Calculated properties

Q: What does optB88-vdW//rev-vdW-DF2 give for an ethylbenzene adlayer on Mo(110) (1.75 nm² cell, PhEt: ethylbenzene) (remark: not checked against measurements; a forced packing, past saturation)?
A: The average E_ads at 2.9 adsorbates/nm², negative for exothermic adsorption is -1.80 eV.

Task: estimate the RPBE//rev-vdW-DF2 result for an adlayer of atomic Zn on Rh(111) (1.01 nm² cell) (remark: not checked against measurements).
Answer: average E_ads at 1.0 adsorbates/nm², negative for exothermic adsorption -1.21 eV, average E_ads at 15.9 adsorbates/nm², negative for exothermic adsorption -1.46 eV and average E_ads at 18.9 adsorbates/nm², negative for exothermic adsorption -1.13 eV